Simulation summary

We ran PET-OMat-S (machine-learned potential) on Na3Au [Fm-3m, #225] and found that its lowest optical phonon frequency at Γ (imaginary shown as negative) is 60.36 cm⁻¹.